Calculated properties

## NaLa2CuGa2Ta2O12 (P42/n), (112) surface
r²SCAN results
remark: may be polar
surface energy: 1.21 J/m²

## Sr2BeSi2O7 (P42/mnm), (101) surface
r²SCAN results
surface energy: 0.74 J/m²

## Zr3P (P42/n), (510) surface
r²SCAN results
surface energy: 1.91 J/m²

## Na₃CuTa₄O₁₂ (Pm), (010)-oriented surface
r²SCAN results
surface energy: 1.17 J/m²

## NbW₉ (R3̄m), (101̄1)-oriented surface
r²SCAN results
surface energy: 3.74 J/m²

## Pa₂HfSiN₂ (P6₃/mmc), (101̄1)-oriented surface
r²SCAN results
surface energy: 1.61 J/m²

## T2-Ta₅SiB₂ (I4/mcm), (100)-oriented surface
r²SCAN results
surface energy: 3.43 J/m²

## TaWCo₆ (P6̄m2), (202̄1)-oriented surface, no spin
PBEsol results
surface energy: 3.42 J/m²